Within PET-OMat-S (machine-learned potential), MgZn2Ge3As6 (space group C2) is found to have a ΔHf of -0.16 eV atom⁻¹.
WRhNi4 (space group F-43m) was studied in DFT-PBEsol, where its ΔHf equals -0.11 eV atom⁻¹.
Ni2AuCu (space group Cmmm) was studied in WC, where its ΔHf equals 0.15 eV atom⁻¹.
NiAgIn (space group Imma) was studied in DFT-PBEsol, where its ΔHf equals 0.01 eV atom⁻¹.
Within DFT-HSE06, ordered BaGa1.5Al0.5 (space group Cm) (remark: doubtful: it includes the strain energy of another functional's geometry) is found to have a ΔHf of -0.45 eV atom⁻¹.
Fr2NaInF6 (space group Fm-3m) was studied in PET-MAD-S 1.6 (machine-learned potential), where its ΔHf equals -3.00 eV atom⁻¹.
Within DFT-PBEsol, Ni8AgAu (space group P2/m) is found to have a ΔHf of 0.17 eV atom⁻¹.
La2GaSi3 (space group Pmm2) was studied in rev-vdW-DF2 (remark: doubtful: it includes the strain energy of another functional's geometry), where its ΔHf equals -0.68 eV atom⁻¹.
Within DFT-r2SCAN, Ni3AuSn2 (space group P6/mmm) is found to have a ΔHf of -0.08 eV atom⁻¹.
KYTe2 (space group R3m) was studied in DFT-PBEsol, where its ΔHf equals -1.39 eV atom⁻¹.
Within DFT-PBEsol, Al6P5As (space group C222) is found to have a ΔHf of -0.55 eV atom⁻¹.
Within DFT-PBEsol, CoIrGe2 (space group Pmn2_1) is found to have a ΔHf of -0.29 eV atom⁻¹.
Within AM05, W3Ge4Si2 (space group C222) is found to have a ΔHf of -0.10 eV atom⁻¹.
Ba4SrO5 (space group I4/m) was studied in DFT-r2SCAN, where its ΔHf equals -2.79 eV atom⁻¹.
Within PET-OMat-S (machine-learned potential), YCr2GeSi (space group I4mm) (remark: not the ground state) is found to have a ΔHf of -0.40 eV atom⁻¹.
Within DFT-HSE06, SrCoSi (space group P4/nmm) is found to have a ΔHf of -0.31 eV atom⁻¹.
Hf2Ti3VIn2C2 (space group Fmmm) was studied in vdW-DF2, where its ΔHf equals -0.36 eV atom⁻¹.
TiCu2Ga (space group P4/mmm) was studied in DFT (LDA), where its ΔHf equals -0.18 eV atom⁻¹.
Within DFT-r2SCAN, Zn2CdSe3 (space group I2_12_12_1) is found to have a ΔHf of -0.66 eV atom⁻¹.
Pb3Sn2SeTe4 (space group I4mm) was studied in DFT-PBEsol, where its ΔHf equals -0.36 eV atom⁻¹.
ZrAuF6 (space group P-1) was studied in HSE06+D3(BJ), where its ΔHf equals -2.54 eV atom⁻¹.
Ta3VMo2 (space group P4/mmm) was studied in optB88-vdW, where its ΔHf equals -0.12 eV atom⁻¹.
Hf3TiCN3 (space group Pmm2) was studied in PET-OMAD-S (machine-learned potential), where its ΔHf equals -1.74 eV atom⁻¹.
PbZn3S2Te2 (space group R3m) was studied in DFT-r2SCAN, where its ΔHf equals -0.59 eV atom⁻¹.
NbIr4 (space group I4/m) was studied in DFT (LDA) (remark: doubtful: it includes the strain energy of another functional's geometry), where its ΔHf equals -0.33 eV atom⁻¹.
AlB2-type YB2 (space group P6/mmm) was studied in TM, where its ΔHf equals -0.64 eV atom⁻¹.
Within DFT-r2SCAN, K2LiOCl (space group P4/mmm) is found to have a ΔHf of -1.78 eV atom⁻¹.
AuInSn (space group P4/nmm) was studied in AM05, where its ΔHf equals -0.12 eV atom⁻¹.
Within SCAN+rVV10, MoTaSnSe6 (space group P3m1) is found to have a ΔHf of -0.45 eV atom⁻¹.
Within PET-OMat-S+D3(BJ) (machine-learned potential), BaCaPI (space group R3m) is found to have a ΔHf of -1.55 eV atom⁻¹.
Within SCAN, Rb2TaMnF6 (space group Fm-3m) is found to have a ΔHf of -2.60 eV atom⁻¹.
Within DFT-HSE06, Cu3HgAl8 (space group Pm-3m) is found to have a ΔHf of -0.10 eV atom⁻¹.